compound & space group & system & theory & remark & result \\
\hline
Ni$_{31}$Si$_{12}$ & P321 & interstitial Ne atom (Ne$_{\mathrm{i}}$) & r2SCAN & with one Ni atom pushed out of its site, with the framework broken & binding energy of one added Ne atom -4.46 eV \\
Ni3P-type Ta$_3$Ge & - & interstitial Ne atom (Ne$_{\mathrm{i}}$) & r2SCAN & - & binding energy of one added Ne atom -6.45 eV; volume that one added Ne atom takes up 12.7 Å³; change of the cell's net moment with one Ne atom added 0.00 μB \\
Ni$_3$Cu & I4/mmm & interstitial Ne atom (Ne$_{\mathrm{i}}$) & r2SCAN & - & binding energy of one added Ne atom -7.88 eV; volume that one added Ne atom takes up 20.2 Å³; change of the cell's net moment with one Ne atom added 0.56 μB \\
PbO$_2$ & Pnma & interstitial Ne atom (Ne$_{\mathrm{i}}$) & r2SCAN & - & binding energy of one added Ne atom -1.55 eV; volume that one added Ne atom takes up 11.8 Å³; change of the cell's net moment with one Ne atom added 0.00 μB \\
Ni$_{13}$Pt$_2$ & P$\bar{1}$ & interstitial Ne atom (Ne$_{\mathrm{i}}$) & r2SCAN & with the framework broken & binding energy of one added Ne atom -2.75 eV \\
Y5Zr3N8 & R-3m & interstitial Ne & r2SCAN & - & binding energy of one added Ne atom -5.24 eV; volume that one added Ne atom takes up 11.6 Å³; change of the cell's net moment with one Ne atom added 0.00 μB \\
Ta$_3$B$_2$ & P4/mbm & interstitial Ne atom (Ne$_{\mathrm{i}}$) & r2SCAN & - & binding energy of one added Ne atom -10.56 eV; volume that one added Ne atom takes up 14.1 Å³; change of the cell's net moment with one Ne atom added 0.00 μB \\
LaNi2ZnAl4 & Immm & interstitial Ne & r2SCAN & - & binding energy of one added Ne atom -3.30 eV; volume that one added Ne atom takes up 20.9 Å³; change of the cell's net moment with one Ne atom added 0.00 μB \\
Pt$_5$In & Cmmm & interstitial Ne atom (Ne$_{\mathrm{i}}$) & r2SCAN & - & binding energy of one added Ne atom -6.38 eV; volume that one added Ne atom takes up 21.2 Å³; change of the cell's net moment with one Ne atom added 0.00 μB \\
Zr$_3$N$_4$ & Pnma & interstitial Ne atom (Ne$_{\mathrm{i}}$) & r2SCAN & - & binding energy of one added Ne atom -3.31 eV; volume that one added Ne atom takes up 7.5 Å³; change of the cell's net moment with one Ne atom added 0.00 μB \\
ordered Ba$_{0.5}$Sr$_{0.5}$O & R$\bar{3}$m & interstitial Ne atom (Ne$_{\mathrm{i}}$) & r2SCAN & - & binding energy of one added Ne atom -1.88 eV; volume that one added Ne atom takes up 15.4 Å³; change of the cell's net moment with one Ne atom added 0.00 μB \\
Mo$_5$C$_2$ & C2/c & interstitial Ne atom (Ne$_{\mathrm{i}}$) & r2SCAN & - & binding energy of one added Ne atom -6.36 eV; volume that one added Ne atom takes up 12.1 Å³; change of the cell's net moment with one Ne atom added 0.00 μB \\
SrLaNi8B2 & P6/mmm & interstitial Ne & r2SCAN & - & binding energy of one added Ne atom -4.43 eV; volume that one added Ne atom takes up 11.1 Å³; change of the cell's net moment with one Ne atom added 0.00 μB \\
AlGe & P$\bar{1}$ & interstitial Ne atom (Ne$_{\mathrm{i}}$) & r2SCAN & - & binding energy of one added Ne atom -1.82 eV; volume that one added Ne atom takes up 13.3 Å³; change of the cell's net moment with one Ne atom added 0.00 μB \\
Cu$_4$Si & I4/m & interstitial Ne atom (Ne$_{\mathrm{i}}$) & r2SCAN & with the framework broken & binding energy of one added Ne atom -5.40 eV \\
MgCu$_5$ & R32 & interstitial Ne atom (Ne$_{\mathrm{i}}$) & r2SCAN & with the framework broken & binding energy of one added Ne atom -4.12 eV \\
Hf3Ge & P42/n & interstitial Ne & r2SCAN & - & binding energy of one added Ne atom -4.03 eV; volume that one added Ne atom takes up 14.2 Å³; change of the cell's net moment with one Ne atom added 0.00 μB \\
Re$_2$RhPt$_8$ & C2/m & interstitial Ne atom (Ne$_{\mathrm{i}}$) & r2SCAN & - & binding energy of one added Ne atom -7.83 eV; volume that one added Ne atom takes up 20.5 Å³; change of the cell's net moment with one Ne atom added 0.00 μB \\
Co7Ge & Pmm2 & interstitial Ne & r2SCAN & with the framework broken & binding energy of one added Ne atom -7.23 eV \\
ordered TiGe$_{0.5}$Si$_{0.5}$ & P2$_1$/m & interstitial Ne atom (Ne$_{\mathrm{i}}$) & r2SCAN & - & binding energy of one added Ne atom -5.89 eV; volume that one added Ne atom takes up 16.3 Å³; change of the cell's net moment with one Ne atom added 0.00 μB \\
CaAu$_3$Ga$_3$ & P2$_1$/m & interstitial Ne atom (Ne$_{\mathrm{i}}$) & r2SCAN & with the framework broken & binding energy of one added Ne atom -1.51 eV \\
FeCo$_2$B & Pnma & interstitial Ne atom (Ne$_{\mathrm{i}}$) & r2SCAN & with the framework broken & binding energy of one added Ne atom -7.31 eV \\
Y3As2Te & P-3m1 & interstitial Ne & r²SCAN+rVV10 & - & binding energy of one added Ne atom -2.61 eV; volume that one added Ne atom takes up 15.6 Å³; change of the cell's net moment with one Ne atom added 0.00 μB \\
Hf5ZrC4 & C2/m & interstitial Ne & r2SCAN & - & binding energy of one added Ne atom -4.22 eV; volume that one added Ne atom takes up 8.9 Å³; change of the cell's net moment with one Ne atom added 0.00 μB \\